ordered In₁.₅Ga₀.₅O₃ (R3) was studied in LAK (remark: doubtful: it includes the strain energy of another functional's geometry), where its energy of formation equals -2.0 eV per atom.
Within DFT-PBE, ordered Rb₀.₅Na₀.₅O₃ (I222) is found to have a volume of 17 Å³ per atom.
Within PBE+D3, a neutral gallium-on-indium antisite (Ga_In) in InGa₃Te₂Se₂ (P3m1) (relative to the pure elements, supercell of 32 atoms) (remark: doubtful: it includes the strain energy of another functional's geometry) is found to have a defect formation energy of -0.3 eV.
Within TPSS, ordered Ga₀.₃₇₅Al₀.₆₂₅Sb (Cm) is found to have a hole mass (harmonic mean over directions) of 0.118 m_e.
A neutral fluorine interstitial (Fᵢ) in ordered Mg₀.₅Zn₀.₅O (R3̄m) (relative to the pure elements, supercell of 28 atoms) was studied in SevenNet-l3i5 (machine-learned potential) (remark: doubtful), where its defect formation energy equals 0.8 eV.
Within PBE0@PBE, a (010)-oriented surface of Pb₂SnS₂Se (Cm) (6.4-Å-thick slab) is found to have an electron affinity of 3.4 eV.
The (110) surface of NaLiSe (F-43m) (9.2 Å film) was studied in DFT-PBEsol (remark: doubtful: the cells may differ in a second way, such as a distortion that only some of them made, so their differences needn't come from the stated change), where its ionization potential equals 4.4 eV.
A (100)-oriented surface of CoNi₂Si₆ (I4/mmm) (3.8-Å-thick slab) was studied in DFT-PBEsol, where its mean distance to the nearest neighbour equals 2.283 Å, its distance between the film's outermost nuclei equals 2.054 Å and its shortest distance between two atoms equals 2.262 Å.
As measured, NiSi (Pnma) has a work function of 4.84 eV (approximate value). The (100) surface of MnP-type NiSi (Pnma) (5.1 Å film) was studied in RPBE, where its work function equals 4.7 eV.
Antimony incorporated on the germanium sublattice (Sb_Ge) (4-fold site) in ordered Sn₁.₅Ge₁.₅N₄ (Imm2) (1/6 substitution) was studied in PET-OMAD-S (machine-learned potential), where its substitution energy equals 1.3 eV.
Lithium incorporated on the germanium sublattice (Li_Ge) (3-fold site) in a sheet of Ge₂PBr (dopant: Li, 12.5%) was studied in DFT-PBE, where its work function equals 5.7 eV.
Within DFT-PBE, a (100)-oriented surface of orthorhombic Co₂Si (4.9-Å-thick slab) is found to have a net moment of 0.7 μB per atom.
Within r²SCAN+D3(BJ), Al₅Ga₃Te₃Se₃S₂ (Pm) is found to have a hole mass (harmonic mean over directions) of 0.316 m_e and an energy of mixing from Ga8Te3Se3S2 and Al8Te3Se3S2 in the Pm structure of -21.75 meV/atom.
Within DFT-PBEsol, a (112̄0)-oriented surface of rhombohedral LaAlO₃ (R3̄c) (8.0-Å-thick slab) is found to have an ionization potential of 6.2 eV.
Within PET-OMAD-S+D3(BJ) (machine-learned potential), a (112̄0)-oriented surface of ordered GaP₀.₆As₀.₄ (R3m) (7.9-Å-thick slab) is found to have a surface energy of 1.1 J/m².
Aluminum incorporated on the silicon sublattice (Al_Si) (4-fold site) in Si₂CGe (Pmn2₁) (1/16 substitution) was studied in DFT-PBEsol, where its density of states within about 0.4 eV of the Fermi level equals 0.141 states/eV per atom.